DFT results

* Mo(110), with half a layer of O in threefold hollows (2×1), surface Mo atom (bonded to 2 O and 10 Mo, and to O and N of the adsorbate; 0.9 Å below the adsorbate-free surface's top heavy atom) beside intact adsorbed N2O, coverage 0.89 per nm²: PBEsol ΔSCF on r2SCAN+rVV10 geometries (remark: at best metastable, as a reacted form is lower) BE(Mo 3d5/2) relative to the Fermi edge with single-line experimental calibration 228.52 eV, XPS chemical shift of Mo 3d5/2 from the substrate component 0.62 eV
* clean (100) surface of TiN, reaction H2 → H* + H* (dissociative adsorption), 1.16 nm² cell: r2SCAN+rVV10 Bader atomic charge Q(Ti) of the reacting atom in the transition-state structure 1.86 e, Bader atomic charge Q(N) of the reacting atom in the transition-state structure -1.73 e